Crystal  Case  Functional  Remark  Local s spin magnetization inside the PAW sphere [electrons]  p component of the local spin magnetization in the PAW sphere [electrons]  d-orbital spin population in the atom's PAW sphere [electrons]
amorphous InGaZnO4 (cooled at 270 K/ps)  Ga atom (neighbours O at 1.83, 1.87, 1.89 and 1.90 Å; nearest metal Zn at 2.94 Å; 4.63 Å from the defect) at an O vacancy (charge +1; the missing O was bonded to 1 In, 1 Ga and 2 Zn; nearest metals Ga at 1.8 Å, In at 2.1 Å, Zn at 2.3 Å, Zn at 2.5 Å and In at 3.6 Å)  HSE06 on r²SCAN geometries  a learned potential made the glass; this form is never the stable one in HSE06  0.003  0.004  0.001